{"compound": "BaAgIn2", "space_group": "Cmcm", "method": "r2SCAN", "interband ε2 (0.5 eV)": 42, "interband ε2 (0.75 eV)": 30, "interband ε2 (1 eV)": 24, "interband ε2 (1.25 eV)": 19, "interband ε2 (1.5 eV)": 20, "interband ε2 (2 eV)": 18}
{"compound": "Hf6Ni16Ge7", "space_group": "Fm-3m", "method": "r2SCAN", "interband ε2 (3 eV)": 13, "interband ε2 (5 eV)": 8.4}
{"compound": "Y5RuRh2", "space_group": "Pbam", "method": "r2SCAN", "interband ε2 (0.5 eV)": 47, "interband ε2 (0.75 eV)": 47, "interband ε2 (1 eV)": 37, "interband ε2 (1.25 eV)": 26, "interband ε2 (1.5 eV)": 21, "interband ε2 (2 eV)": 21}
{"compound": "Sc4RuPd2In", "space_group": "R-3m", "method": "r2SCAN", "interband ε2 (3 eV)": 8.1, "interband ε2 (5 eV)": 10}
{"compound": "Y2Pt4AgGe3", "space_group": "P-4m2", "method": "r2SCAN", "interband ε2 (0.5 eV)": 86, "interband ε2 (0.75 eV)": 43, "interband ε2 (1 eV)": 24, "interband ε2 (1.25 eV)": 21, "interband ε2 (1.5 eV)": 18, "interband ε2 (2 eV)": 9.1}
{"compound": "Ta5As4", "space_group": "I4/m", "method": "r2SCAN", "interband ε2 (0.5 eV)": 56, "interband ε2 (0.75 eV)": 48, "interband ε2 (1 eV)": 32, "interband ε2 (1.25 eV)": 27, "interband ε2 (1.5 eV)": 28, "interband ε2 (2 eV)": 17}
{"compound": "Eu2Zn2As3", "space_group": "C2/m", "method": "r2SCAN", "interband ε2 (0.5 eV)": 18, "interband ε2 (0.75 eV)": 8.5, "interband ε2 (1 eV)": 7.6, "interband ε2 (1.25 eV)": 5.5, "interband ε2 (1.5 eV)": 6.2, "interband ε2 (2 eV)": 6.2}
{"compound": "BaSc2Sb2O", "space_group": "P4/mmm", "method": "r2SCAN+rVV10", "interband ε2 (0.5 eV)": 7.0, "interband ε2 (0.75 eV)": 8.8, "interband ε2 (1 eV)": 8.3, "interband ε2 (1.25 eV)": 8.4, "interband ε2 (1.5 eV)": 7.3, "interband ε2 (2 eV)": 7.0}